DFT results

bare monoclinic ZrO2(-111), surface Zr atom (bonded to 6 O, and to N of the adsorbate; 0.8 Å below the adsorbate-free surface's top heavy atom) beside reacted Ta(NtBu)(NEt2)3 (split into C12H29N3Ta (on O and Zr) and C4H10N (on Zr)), coverage 0.56 per nm² | r2SCAN+rVV10 (remark: other products may be lower) | shortest bond length Zr-O: 2.09 Å | longest bond length Zr-O: 2.31 Å | bond length Zr-N (to the adsorbate): 2.54 Å